First-principles data

According to r2SCAN, RbHgRu2O8 [C2/m] has a Ru spin moment magnitude (with SOC) of 0.40 μ_B.
At the r2SCAN+rVV10 level, Cs2PuO2Br4 [P21/c] shows a Pu spin moment magnitude (with SOC) of 1.50 μ_B and a total spin mag. moment incl. SO coupling of 1.87 μB per formula unit.
At the r2SCAN+rVV10 level, Ca2PuBr6 [R-3] shows a Pu spin moment magnitude (with SOC) of 5.38 μ_B and a total spin mag. moment incl. SO coupling of 5.87 μB per formula unit.
According to r2SCAN+U, NaYPuCl6 [P-31c] has a Pu spin moment magnitude (with SOC) of 5.36 μ_B and a total spin mag. moment incl. SO coupling of 5.86 μB per formula unit.